## In-Ga-Zn oxide (amorphous, 1:3:6 metal atomic ratio), 42 Zn atoms, melt-quench model no. 8, without defects
r2SCAN meta-GGA results
remark: not checked against measurements; a learned potential made the glass
σ of the initial-state Zn 1s CLS over atoms: 0.31 eV
minimum initial-state ΔBE(Zn 1s) referenced to the average BE: -0.53 eV
most positive initial-state Zn 1s chemical shift from the average binding energy of these zinc atoms: 0.83 eV